Computed values

1. LiRa2RuO6 (Fm-3m, cubic): r2SCAN net magnetic moment μ 0.10 Bohr magnetons per atom
2. YZr2Zn9 (R-3m): r2SCAN net magnetic moment μ 0.19 Bohr magnetons per atom